amorphous InGaZnO4 of low density (5.24 g/cm³), O atom (bonded to 1 Ga and 2 Zn; 2.87 Å from the defect) at interstitial H (charge -1; as H on metal; nearest metals Zn at 1.6 Å, Zn at 1.8 Å, Zn at 3.3 Å, Ga at 3.4 Å and Ga at 3.7 Å) by HSE06 on r2SCAN geometries (remark: such values missed their lab check; a learned potential made the glass; usually not the lowest form at this charge) => oxygen-17 quadrupolar coupling C_Q 4.69 MHz